Computed values

Q: What does r2SCAN+rVV10 give for a free-standing (001) slab of tetragonal (P42/nmc) HfO2 with 6 cation layers (planes indexed in a 3.6 × 3.6 × 5.2 Å lattice, strained by +3% along both in-plane axes, bare surfaces) (remark: not checked against measurements)?
A: The energy of the equally strained crystal that it was cut from relative to the bulk monoclinic (P21/c) phase without strain is 239.7 meV per cation.